Calculated properties

compound  symmetry  system  functional  WF [eV]
Sc₂CuS(110) surface  Cmcm, orthorhombic  film 10.5 angstroms in thickness  r2SCAN+D3(BJ)-ATM  2.96
ScNi2P2  I4/mmm  (100) surface, 5.6 Å film  DFT (r2SCAN)  4.35
V₃PdCu(110) surface  I4mm, tetragonal  film 4.2 angstroms in thickness  DFT-PBEsol  4.59
Fe₂Pd₈Ag(100) surface  C2/m, monoclinic  film 13.2 angstroms in thickness  hybrid DFT (HSE06)  4.35
Mg₂Sc₂Ir₄B(101) surface  I4/mmm, tetragonal  film 18.7 angstroms in thickness  hybrid DFT (HSE06)  4.10
PdNiIn₃(101̄0) surface  P3̄m1, trigonal  film 3.8 angstroms in thickness  DFT (LDA)  4.22
Pt₂Te(0001) surface  P6₃/mmc, hexagonal  film 17.4 angstroms in thickness  mBEEF  5.07
Ba₃Al₂GeSi(010) surface  Imm2, orthorhombic  film 12.5 angstroms in thickness  hybrid DFT (HSE06)  3.09
AuCu₅Sn₆(112̄0) surface  P3̄1m, trigonal  film 10.8 angstroms in thickness  DFT-PBEsol  4.37
Rh₃Sn₄(112̄0) surface  R3̄m, rhombohedral  film 10.2 angstroms in thickness  r2SCAN+rVV10  4.53
WPd₄Au(110) surface  Pmmm, orthorhombic  film 9.1 angstroms in thickness  HSE12  4.87
Sr₂AgZn(010) surface  Amm2, orthorhombic  film 9.1 angstroms in thickness  MS0  2.88
BaCa3Pd  P63/mmc  (10-10) surface, 14.1 Å film  hybrid DFT (HSE06)  2.49
EuIn4  -  (110) film, about 9 Å thick, with Sn for the outermost In  hybrid DFT (HSE06)  3.80
Y₃Cu₂(110) surface  Cmmm, orthorhombic  film 4.2 angstroms in thickness  mBEEF  3.07
TiPtAu(101) surface  P4/nmm, tetragonal  film 9.3 angstroms in thickness  AM05  4.66